Computed values

Within HSE06, a neutral Te vacancy (3-fold site) in a sheet of antimony telluride (35 atoms per supercell) is found to have an ionization potential (IP) of 4.8 eV.

A sheet of WMoTeSe3 was studied in HSE06@PBE (remark: doubtful), where its ionization potential (IP) equals 5.0 eV.